We ran transition-state theory on r²SCAN+rVV10 on the reaction MoO2Cl2 → MoOCl* + O* + Cl* (in which further bonds part too) on bare TiSi₂(001) in the C54 phase (cell footprint 1.57 nm², gas pressure set to 10 Pa) (remark: this method missed its lab check on sticking probabilities; a lower path may exist; other bonds change too; the slab has a lower form; with estimated vibrations) and found that its log10 of the net rate per site in s⁻¹ at 150 °C, ignoring competing reactions is 4.3, its log10 of the net rate per site in s⁻¹ at 250 °C, ignoring competing reactions is 4.2, its log10 of the net rate per site in s⁻¹ at 350 °C, ignoring competing reactions is 4.2 and its log10 of the net rate per site in s⁻¹ at 450 °C, ignoring competing reactions is 4.1.
When the reaction Mo(NMe2)4 → Mo(NMe2)3* + NMe2* (Mo(NMe2)4 = tetrakis(dimethylamido)molybdenum) at a full inhibitor layer of acetic acid (bound by AcOH → C2H3O* + O* + ½ H2; 3.9 per nm²) on clean (110) surface of molybdenum (cell footprint 1.54 nm², gas pressure set to 10 Pa) is calculated with transition-state theory on r²SCAN+rVV10 (remark: not checked against measurements; from a constrained structure, not a true saddle; the adsorbed precursor is ionized, so this holds only at about one per cell; the inhibitors move aside, over an unknown barrier; the product can fall back, so it assumes a further step that takes 1 s; the top may be a constrained point on the way into the layer; with estimated vibrations), the log10 of the net rate per site in s⁻¹ at 150 °C, ignoring competing reactions is -11.7, the log10 of the net rate per site in s⁻¹ at 250 °C, ignoring competing reactions is -12.7 and the log10 of the net rate per site in s⁻¹ at 350 °C, ignoring competing reactions is -13.4.
We ran transition-state theory on optB88-vdW//r²SCAN+rVV10 on the reaction O-H* + RuO4 → O-RuO3(OH)* at a full inhibitor layer of trimethoxy(phenyl)silane (bound by SiPh(OMe)3 + H* → SiC8H11O2* + CH4O; 2.1 per nm²), less one molecule per cell, on a-SiO₂ slab with 4.1 surface OH per nm² (cell footprint 1.45 nm², gas pressure set to 10 Pa) (remark: not checked against measurements; a lower path may exist; one patch of a glass that a learned potential made; the product can fall back, so it assumes a further step that takes 1 s; the reference layer relaxed to a lower form; the slab has a lower form; with estimated vibrations) and found that its log10 of the net rate per site in s⁻¹ at 150 °C, ignoring competing reactions is -22.1, its log10 of the net rate per site in s⁻¹ at 250 °C, ignoring competing reactions is -20.2 and its log10 of the net rate per site in s⁻¹ at 350 °C, ignoring competing reactions is -18.9.
When the reaction Ru(tmm)(CO)3 → Ru(tmm)(CO)2* + CO (Ru(tmm)(CO)3 = tricarbonyl(trimethylenemethane)ruthenium) at a full inhibitor layer of dichlorodimethylsilane (bound by SiMe2Cl2 + H* → SiC2H6Cl* + HCl; 2.6 per nm²), less one molecule per cell, on non-crystalline Si₃N₄ with 4.3 surface NH₂ and 4.3 surface NH per square nanometer (cell footprint 1.16 nm², gas pressure set to 10 Pa) is calculated with transition-state theory on HSE06-D3(BJ)//r²SCAN+rVV10 (remark: not checked against measurements; an unconfirmed saddle; its edge-sharing tetrahedra may be unusually reactive; one patch of a glass that a learned potential made; the slab has a lower form; with estimated vibrations), the log10 of the net rate per site in s⁻¹ at 150 °C, ignoring competing reactions is -15.6, the log10 of the net rate per site in s⁻¹ at 250 °C, ignoring competing reactions is -12.7 and the log10 of the net rate per site in s⁻¹ at 350 °C, ignoring competing reactions is -10.7.